1. Cu4P3O12 (P-1): r2SCAN shifted to the HSE06 gap theoretical absorption onset energy minus bandgap 0.00 eV, photon energy hν at the 10 per micron onset of direct absorption 1.62 eV, absorption coefficient at 589 nm from direct transitions 17 per μm, ideal solar cell efficiency η (thickness L = 0.5 μm, direct absorption) 31.5 %
2. NaTl3Ce2Se6 (C2/m): r2SCAN+rVV10 shifted to the HSE06 gap theoretical absorption onset energy minus bandgap 0.37 eV, photon energy hν at the 10 per micron onset of direct absorption 1.94 eV, absorption coefficient at 589 nm from direct transitions 20 per μm, ideal solar cell efficiency η (thickness L = 0.5 μm, direct absorption) 23.2 %
3. TlRuO3 (R-3): r2SCAN+rVV10 shifted to the HSE06 gap theoretical absorption onset energy minus bandgap 0.20 eV, photon energy hν at the 10 per micron onset of direct absorption 1.63 eV, absorption coefficient at 589 nm from direct transitions 63 per μm, ideal solar cell efficiency η (thickness L = 0.5 μm, direct absorption) 25.8 %
4. V4O7F5 (P1): r2SCAN+U shifted to the HSE06 gap theoretical absorption onset energy minus bandgap 0.04 eV, photon energy hν at the 10 per micron onset of direct absorption 3.22 eV, absorption coefficient at 589 nm from direct transitions 0.00 per μm, ideal solar cell efficiency η (thickness L = 0.5 μm, direct absorption) 10.2 %